First-principles data

Calculations on the (001) surface plane of Ca3InN3 in Cmcm (10.0 Å film) with vdW-DF-C09 yield an electron affinity χ of 2.84 eV.